Simulation summary

Task: estimate the PBEsol result for Si: the Si(001) surface with 1 P and 1 H added, and 3 Si removed, structure 78a1ce.
Answer: energy change from the start -2.22 eV